Calculated properties

Calculations on monoclinic ordered Ge1.25Si1.75C [Pm] with revTPSS yield a DOS near E_F (about ±0.4 eV) of 0.088 states/eV per atom.
With vdW-DF2, we obtain for tetragonal BiScZn [P4/nmm] an enthalpy of formation of -0.3 eV per atom.
With BEEF-vdW, we obtain for hexagonal InIr2Y [P6_3/mmc] a calculated E_g of 0.0 eV.
Calculations on rhombohedral Al3Ga3ScSb7 [R3m] with PET-OMat-S+D3(BJ) (machine-learned potential) yield an enthalpy of formation of -0.1 eV per atom.
With GGA-PBEsol, we obtain for tetragonal TiHgCu2S4 [I-42m] a calculated E_g of 0.3 eV.
With WC, we obtain for W2Mo3N5 [P-6m2] a DOS near E_F (about ±0.2 eV) of 0.592 states/eV per atom.
Calculations on monoclinic TlMoOCl4 [C2] with DFT-LDA yield a highest spin moment of any atom of 0.334 μ_B.
Calculations on tetragonal CuBa2LiO4 [P4/mmm] with GGA-PBEsol yield a V/N of 15 Å³/atom.